Simulation summary

C15 ScAl2 (Fd-3m) by DFT (PBEsol) -> lattice constant a 7.527 Å, volumetric mass density 3.081 g/cm3, average nearest-neighbour interatomic distance 2.814 Å, d_min(Sc–first shell) 3.121 Å, longest Sc bond length in the first coordination shell 3.259 Å; vs measured: a = 7.579 Å (MgCu2 type), density 3.017 g/cm³ (X-ray density)
tetragonal ordered Sc0.5Al0.5N (P4/mmm), -2.4% biaxial strain in the (100) plane by hybrid DFT (HSE06) -> calculated band-gap energy 1.6 eV
15R-carborundum (R3m), +1.2% biaxial strain in the (0001) plane by revTPSS -> hole effective mass (harmonic mean over directions) 0.522 m0, strain energy per atom 5.226 meV/atom, average in-plane stress (tensile positive) 6.860 GPa; vs measured: unstrained SiC (alpha, wurtzite, P63mc): hole mass 1 m_e (300 K)
orthorhombic Co3 Ni1 Si8 (Cmmm) by DFT (PBE) -> V/N 13 Å3/atom
monoclinic Cd1 Mn1 S2 (Cm) by PBE+U -> hole effective mass (harmonic mean over directions) 0.504 m0, largest on-site spin moment 4.310 μ_B
tetragonal Ge1 Mo1 Si1 (I4mm) by DFT (r2SCAN) (remark: doubtful) -> average DOS within approximately ±0.2 eV of the Fermi level 0.084 states/eV per atom
rhombohedral Al5 In1 N6 (R32) by PET-OMAD-S+D3(BJ) (machine-learned potential) -> V/N 10 Å3/atom
tetragonal Br4 Cu1 Li1 Rb1 (I-4m2) by DFT (PBEsol) -> average DOS within approximately ±0.2 eV of the Fermi level 0.399 states/eV per atom